compound	space group	system	theory	defect formation enthalpy ΔHf [eV]
orthorhombic WSi5C6	Pmm2, #25	neutral V_W center, supercell size: 48 atoms, reference: pure elements	PET-MAD-S 1.6 (machine-learned potential)	1.39